NbAsP (space group C2/m), O substituting for P, 1 in 12 by PBEsol → a 9.104 Å, cell length b 3.327 Å, lattice parameter c 7.534 Å, average nearest-neighbor distance at the doped site 1.750 Å, atomic volume change ΔΩ/Ω_0 -1.359 %
TiH2, (111) film, about 8 Å thick, with F for the outermost H by optB86b-vdW → vacuum work function 4.27 eV